With LC-ωPBE, we obtain for a Si dangling bond (backed by three O) near the interface of SiO2 on Si(110) (4.3 Å into the amorphous SiO2 from interface 2, total charge 0, reaction: Si• + H2O → Si-OH + H) (remark: one path at one site in one model; an end point may not be fully relaxed; more than one step, with one saddle converged; the path dips below its start; not checked against measurements) a forward energy barrier of 0.38 eV.
Calculations on a silicon dangling bond back-bonded to three silicon atoms near the interface of HfSiO4 with Si(001) (0.5 Å into the Si from interface 2, the lower (001) face of Si against HfSiO4, total charge 0, reaction: Si-H + HF → Si-F + H2) with RPBE (remark: one path at one site in one model; not checked against measurements) yield a forward energy barrier of 1.29 eV, a backward barrier of 1.75 eV and an energy difference between final and initial states, E_f − E_i of -0.46 eV.
Calculations on a Ge dangling bond (backed by three Ge) near the interface of GeO2 on Ge(001) (1.5 Å into the Ge from interface 2, total charge 0, reaction: Ge-H → H in one of that atom's back bonds) with HISS (remark: one path at one site in one model; not checked against measurements) yield a forward energy barrier of 1.69 eV, a backward barrier of 0.34 eV and an energy difference between final and initial states, E_f − E_i of 1.35 eV.
Calculations on a gallium dangling bond back-bonded to three nitrogen atoms near the interface of SiO2 on polar Al0.25Ga0.75N faces (0.6 Å into the Al0.25Ga0.75N from interface 1, the metal face, (0001), of Al0.25Ga0.75N against SiO2, total charge 0, reaction: among the atoms of Ga-H + H′2, a step that breaks Ga-H and H-H and forms Ga-O and H-H) with r2SCAN+rVV10 (remark: one path at one site in one model; a more direct path may be much lower; the H2 is bound to the site; not checked against measurements) yield a forward energy barrier of 0.60 eV.
With HISS, we obtain for a Si dangling bond (backed by two Si and one Ge, a centre of the Pb family) near the interface of SiO2 on Si0.5Ge0.5(001) strained to the silicon lattice (0.9 Å into the Si0.5Ge0.5 from interface 1, total charge -1, reaction: Si-H + H in a bond of the channel → bare Si + H2) (remark: one path at one site in one model; the bonds that change differ from those named; the same calculation in HSE06 missed its lab check) a forward energy barrier of 1.11 eV.
With RPBE, we obtain for an O-vacancy center near the interface of a nitrided SiO2 gate dielectric on polar-oriented 4H-SiC (0.4 Å into the amorphous SiO2 from interface 1, the Si face, (0001), of 4H-SiC against nitrided SiO2, total charge 0, reaction: Si-Si + HCl → Si-Cl + H-Si) (remark: one path at one site in one model; may include a change elsewhere in the stack; not checked against measurements) a forward energy barrier of 0.88 eV, a backward barrier of 1.60 eV and an energy difference between final and initial states, E_f − E_i of -0.72 eV.
With hybrid DFT (HSE06), we obtain for an O vacancy near the interface of Al2O3 on GaN(0001) (2.9 Å into the amorphous Al2O3 from interface 2, the N face, (000-1), of GaN against Al2O3, total charge +1, reaction: H in the O vacancy → the vacancy + H on a nearby anion) (remark: one path at one site in one model; not checked against measurements) a forward energy barrier of 2.33 eV.
Calculations on an O vacancy near the interface of amorphous HfO2 on single-layer WSe2 (6.3 Å into the amorphous HfO2 from interface 1, total charge 0, reaction: among the atoms of the O vacancy + H2, a step that breaks Hf-O, Hf-O, Hf-O and Hf-H and forms Hf-H and Hf-O) with RPBE (remark: one path at one site in one model; a more direct path may be much lower; the start was held apart, and is no minimum; the H2 is bound to the site; a doubtful saddle; no saddle lies above both ends; the climb out of an intermediate well exceeds this barrier; more than one step, with one saddle converged; the start differs between HSE06 and r2SCAN; not checked against measurements) yield a forward energy barrier of 0.00 eV.
Calculations on a Si dangling bond bonded to two Si atoms and one Ge atom near the interface of a HfO2/SiO2 gate stack on strained Si0.5Ge0.5(001), Si0.5Ge0.5 at the in-plane lattice constant of Si (0.5 Å into the Si0.5Ge0.5 from interface 1, the upper (001) face of Si0.5Ge0.5 against SiO2, total charge 0, reaction: Si-H → bare Si + H in a nearby bond) with HISS (remark: one path at one site in one model; the same calculation in HSE06 missed its lab check) yield a forward energy barrier of 2.81 eV.
Calculations on a germanium dangling bond back-bonded to three germanium atoms near the interface of SiO2 with Ge(001) (1.1 Å into the Ge from interface 2, total charge 0, reaction: Ge• + HF → Ge-F + H) with r2SCAN+rVV10 (remark: one path at one site in one model; a route with other bond changes is lower; not checked against measurements) yield a forward energy barrier of 2.16 eV and a backward barrier of 0.35 eV.
With DFT (r2SCAN), we obtain for an O vacancy near the interface of SiO2 on the polar faces of GaN (6.1 Å into the amorphous SiO2 from interface 1, the Ga face, (0001), of GaN against SiO2, total charge +1, reaction: Si-H-Si → Si-Si + H on a nearby anion) (remark: one path at one site in one model; more than one step, with one saddle converged; not checked against measurements) a forward energy barrier of 1.98 eV.
Calculations on a Si dangling bond (backed by two Si and one Ge, a centre of the Pb family) near the interface of SiO2 on Si0.75Ge0.25(001) strained to the silicon lattice (0.9 Å into the Si0.75Ge0.25 from interface 1, total charge 0, reaction: Si• + H2S → Si-SH + H) with RPBE (remark: one path at one site in one model; the released atom ends up bonded, not free; not checked against measurements) yield a forward energy barrier of 0.31 eV, a backward barrier of 0.72 eV and an energy difference between final and initial states, E_f − E_i of -0.41 eV.